First-principles data

At the hybrid DFT (HSE06) level, LiCu3O2 in R-3m shows a calculated bandgap energy of 2.6 eV.